First-principles data

Q: What does MACE-MPA-0 (machine-learned potential) give for hexagonal intermetallic Sc3Ir2Ag3 (P-62m)?
A: The heat of formation is -0.5 eV/atom.

Task: estimate the r2SCAN result for triclinic intermetallic Cu4ZnAl (P-1).
Answer: atomic volume 12 A^3/atom

Q: What does vdW-DF-cx give for orthorhombic Ti3Sn (-3% (001) biaxial strain)?
A: The atomic volume is 17 A^3/atom.

Q: What does BEEF-vdW give for rhombohedral KClF6 (R-3m)?
A: The atomic volume is 16 A^3/atom.

Task: estimate the PBEsol result for hexagonal iron gallium germanide Fe6GaGe (P-6m2) (-3% biaxial strain parallel to (0001), zero out-of-plane strain).
Answer: R(589 nm) 62.98 %, n at 589 nm 2.991, Im(ñ) at 589 nm 4.048, n at 193 nm 1.858 and Im(ñ) at 193 nm 1.993

Task: estimate the r²SCAN+D3(BJ) result for monoclinic V4SSe6Te (Cm).
Answer: calculated energy band gap 0.0 eV

Task: estimate the r2SCAN result for Zr2MoGe2 (P4/mbm) (on the lattice of Ti2MoGe2).
Answer: B0 275 GPa

Q: What does PBEsol give for AuSbSe (C2/m) (at 4 GPa)?
A: The density of electronic states g(E) within roughly 0.2 eV on either side of the Fermi level is 0.313 states/eV per atom.